otherwise H-covered Si(110), reaction Br* + H* → HBr(g) (recombinative desorption) at two bonded surface atoms (Si-Br and Si-H), 1.25 nm² cell | transition-state theory on RPBE//r2SCAN+rVV10 (remark: r2SCAN+rVV10 missed its lab check on barriers; the products lie above the transition state; the saddle may be that of another motion) | base-10 logarithm of the barrier-crossing rate constant in s⁻¹ at 400 °C: -4.3 | base-10 logarithm of the barrier-crossing rate constant in s⁻¹ at 600 °C: -0.3 | base-10 logarithm of the barrier-crossing rate constant in s⁻¹ at 800 °C: 2.3 | base-10 logarithm of the barrier-crossing rate constant in s⁻¹ at 1000 °C: 4.1
α-cristobalite SiO<sub>2</sub>(101) terminated by 4.9 non-geminal single silanol groups per nm², reaction O-H* + SiPh(OMe)3 → O-SiPh(OMe)2* + MeOH (first ligand exchange), in-plane supercell area 1.63 nm² | transition-state theory on rev-vdW-DF2//r2SCAN+rVV10 (remark: r2SCAN+rVV10 missed its lab check on barriers; a higher saddle may lie on the way) | log10 of the rate constant in s⁻¹ from the adsorbed state at 100 °C: -1.0 | log10 of the rate constant in s⁻¹ from the adsorbed state at 200 °C: 1.6 | log10 of the rate constant in s⁻¹ from the adsorbed state at 300 °C: 3.4 | log10 of the rate constant in s⁻¹ from the adsorbed state at 400 °C: 4.6
Si<sub>0.5</sub>Ge<sub>0.5</sub>(100)-2×1 capped with one H per dimer atom, etch step (*Ge)(*GeH)(*Si)SiH + H2O(g) + H2O(g) → (*Ge)(*GeH)(*Si)Si(OH) + H2(g) + H2O(g) (H2O replacing H, with a second H2O as the proton's relay), site with one Si atom initially bonded to one H (1.49 Å), one Si (2.36 Å) and two Ge (2.40, 2.45 Å), 1.22 nm² surface cell | transition-state theory on rev-vdW-DF2//r2SCAN+rVV10 (remark: r2SCAN+rVV10 missed its lab check on barriers; one random arrangement of the alloy) | log10 of the rate constant (s⁻¹) from the adsorbed state at 25 °C: -5.1 | log10 of the rate constant (s⁻¹) from the adsorbed state at 250 °C: 1.4 | log10 of the rate constant (s⁻¹) from the adsorbed state at 600 °C: 4.6